PBEsol ΔSCF on r2SCAN geometries predicts that an Al atom (bonded to 5 O at 1.76 to 2.12 Å; 5.0 Å into the amorphous Al2O3 from the electrode's outer plane) in a stack of TaN(001)/a-Al2O3/TaN(001) stack (remark: atoms' shifts narrowly missed their lab check; one small model of the interface; the stack has a lower, rebuilt form; the shift's zero is unsure by a few tenths of an eV; the frozen core made Al's shifts 12% off in test molecules) has a ΔBE(Al 2p) vs. the mean in amorphous Al2O3 at 3–5.5 Å from the metal of 0.30 eV, an initial-state Al 2p binding-energy shift, referenced to the average in the a-Al2O3 at 3–5.5 Å from the metal of 0.16 eV and a final-state (relaxation) component of the Al 2p chemical shift referenced to the mean peak position in amorphous Al2O3 at 3 to 5.5 Å from the metal of 0.14 eV.
RPBE//rev-vdW-DF2 gives the reaction Si2H6* → 2 SiH3* on Rh(211) precovered with 1.7 hfac per nm² (1.78 nm² cell, hfac: hexafluoroacetylacetonate) (remark: the layer has a lower arrangement that the search missed; the layer rearranges into a higher form than its reference, and a lower one may exist; the search may have missed a lower arrangement of the layer; the path may rise further; only an estimate, as no saddle converged) an apparent activation barrier, referenced to the gas-phase reactant of 1.11 eV.
rev-vdW-DF2 predicts that the band of the twist of NH2 bonded to two Mo (mixed with the wag of NH2 bonded to two Mo; the higher in wavenumber of 2 such; one mode per cell) at the reacting site after the step N2H4 → NH2* + NH2* (N2H4 dissociates at its N-N bond) on bare (110)-oriented Mo (1.1 nm² cell) (remark: not checked against measurements; the product may have lower forms) has an absolute IR intensity A per cell (E-field perpendicular to the surface) of 0.0 km/mol.
RPBE on rescaled r2SCAN geometries gives a freestanding nanowire (growth direction [100], diameter 0.42 nm) of ZrSi2 (zirconium disilicide) (Cmcm, no. 63) (3 atoms per repeat, as ZrSi2) (remark: this method missed its lab check on elements' work functions) a work function of 3.86 eV.
harmonic transition-state theory on RPBE//rev-vdW-DF2 gives Br transfer from adsorbed SiBr2Cl to the Mo/Si-terminated tetragonal MoSi2(110) surface to give SiBrCl* and Br* a log10 of the rate constant of the forward reaction in s⁻¹ at 200 °C of 11.7, a log10 of the rate constant of the forward reaction in s⁻¹ at 300 °C of 11.9, a log10 of the rate constant of the forward reaction in s⁻¹ at 400 °C of 12.0 and a log10 of the reverse rate constant in s⁻¹ at 300 °C, per site at unit coverages of 10.1.
r2SCAN+rVV10 predicts that the reaction P-O + CH3OH → P-OCH3 + H-O of one molecule with one P-O bond in P-doped amorphous SiO2 (PSG) with eight Si atoms for every P atom (simulation cell Si32P4O74) (at one 1.56 Å bond picked as typical, with the attacked P bonded to 4 O, and the leaving O to 1 P and 1 Si at an angle of 124° to the bond, before the molecule comes) (remark: the glass is a bond-switching model) has a q_Bader(attacked P) of 3.77 e and a leaving O Bader charge of -1.59 e.
r2SCAN + T-matrix and Boltzmann transport predicts that La_C in 4H-silicon carbide (P63mc, no. 186) (4H polytype, hexagonal (h) C site, charge +3, La relaxed off the site, no free-carrier scattering, 1e20 defects/cm³, averaged over directions) (remark: this method missed its lab check on dopants that give free carriers) has a κ_lat at 300 K with the defects modeled as pure mass disorder of 148 W/m-K.
HSE06 (partly with r2SCAN force constants) + T-matrix and Boltzmann transport predicts that B_i in zinc-blende gallium phosphide (charge +1, no free-carrier scattering, 1e20 defects/cm³, 300 K, relaxation-time approximation) (remark: the same calculation in r2SCAN missed its lab check on dopants that give free carriers; the defect's scattering is probably a little low; from a small supercell, whose images affect the defect strongly) has a phonon frequency at 50% cumulative lattice thermal conductivity of 1.3 THz and a phonon mean free path (MFP) at which cumulative κ reaches 50% of the total of 300 nm.
PBEsol ΔSCF on r2SCAN+rVV10 geometries predicts that a surface Ti atom (bonded to H and 8 Si, and to Si of the adsorbate; level with the adsorbate-free surface's top heavy atom) beside intact adsorbed SiH2 on bare (001) surface of C54-TiSi2 (coverage 0.64 per nm²) (remark: its lab check passed, but had no case like this; the thin slab distorts; the surface is metastable, as it has a lower form) has a Ti 2p3/2 CLS relative to the substrate component of 0.38 eV.
HSE06 on r2SCAN geometries gives bulk AlSb (F-43m) in which Sn substitutes for 6.25% of the Al (N_Sn = 1.1×10²¹ cm⁻³) (periodic array of neutral dopants, at the undoped r2SCAN+rVV10 lattice, no spin-orbit coupling) (remark: not checked against measurements) a calculated band gap Eg of the undoped host of 1.738 eV.
r2SCAN+rVV10 gives the reaction O-H* + O-AlMe2* → (O)2AlMe* + CH4 (later ligand exchange; following O-H* + AlMe3 → O-AlMe2* + CH4; the grafted Al is bonded to two O and one OH of the surface) on hydroxylated m-HfO2(001) surface with 7.6 nm⁻² of bridging OH (1.06 nm² cell) a zero-point vibrational energy correction to the activation barrier of -0.10 eV.
r²SCAN gives the antipolar Pbca phase of ZrO2 with Ca and Nb substituted on 6.25% and 12.5% of the cation sites, respectively (stress-free, one quasi-random Zr26Nb4Ca2O64 cell) (remark: not checked against measurements) a ΔE relative to the polar Pca2_1 phase of -5.6 meV per formula unit.